DFT results

Task: estimate the DFT-r2SCAN result for the orthorhombic Nb4PtZn2(021) surface (space group Cmmm).
Answer: workfunction 4.02 eV